Simulation summary

PW91 gives MnNbAs2 (P-3m1) (under biaxial strain of -2% in the (0001) plane) a N(E) within ~0.2 eV of EF of 0.540 states/eV per atom, an average Fermi velocity of 2.965 10⁵ m/s, a spin polarization near the Fermi level of -17.92 % and a largest local spin magnetic moment μ_spin of 2.156 Bohr magnetons.

As measured, Fe (Fm-3m) has an ordered moment of 0.7 μB (fcc, for Fe, metastable fcc phase). LDA gives fcc Fe (remark: not the ground state) a N(E) within ~0.2 eV of EF of 1.819 states/eV per atom, an average Fermi velocity of 3.460 10⁵ m/s and a largest local spin magnetic moment μ_spin of 0.001 Bohr magnetons.